Calculated properties

When Be-doped 4H-SiC (P6₃mc, 3.0×10²¹ cm⁻³, 6.25% of Si sites substituted) (supercell with periodic neutral dopants, hexagonal site neighbouring 4 C, lattice constants from r2SCAN for the undoped host, 3m site) is calculated with r2SCAN (remark: not checked against measurements; another form is close in energy, and other methods may prefer it), the mean nearest-neighbor distance of Be is 1.927 Å, the shortest nearest-neighbor distance of Be is 1.773 Å, the longest nearest-neighbor distance of Be is 1.978 Å, the displacement of Be from the lattice site is 0.12 Å, the magnetic moment per dopant is 0.46 μB and the mean nearest-neighbor distance of the replaced atom in the undoped host is 1.888 Å.